At the r²SCAN level, rhombohedral Li6SbBi (space group R-3m, no. 166) (-0.5% biaxial strain parallel to (0001)) shows an electron effective mass of 0.35 m0.